Computed values

crystal; case; method; result
clean Ge(001)-(2×1) surface; reaction C (adatom) + Ge (top layer) → C (top layer) + Ge (adatom) (incorporation of an adatom), 2.56 nm² supercell; r2SCAN+rVV10; mean length of the C atom's bonds to the host (as an adatom) 1.85 Å
H-terminated Si(001)-(2×1) under +1.5% biaxial strain; neutral C atom on Si's site, 2.44 nm² supercell; r2SCAN+rVV10; "mean length of the C atom's bonds to the host (in the top atomic layer) 1.97 Å; mean length of the C atom's bonds to the host (in the second atomic layer) 1.99 Å; mean length of the C atom's bonds to the host (in the third atomic layer (between the dimer rows)) 2.04 Å; mean length of the C atom's bonds to the host (in the third atomic layer (under a dimer row)) 1.98 Å; mean length of the C atom's bonds to the host (in the fourth atomic layer (between the dimer rows)) 2.04 Å; mean length of the C atom's bonds to the host (in the fourth atomic layer (under a dimer row)) 2.00 Å"